DFT results

Calculations on a Sn_Ga center in ordered Al0.25Ga0.75P (P-43m) (1 in 12) with DFT (LDA) yield a calculated largest E_g near the Fermi energy of 1.300 eV and a calculated gap between the highest occupied and lowest unoccupied levels of 0.000 eV.

Calculations on a (110) film of InP (about 10 Å thick) with r²SCAN+rVV10 yield a conduction band minimum below the vacuum level of 4.13 eV.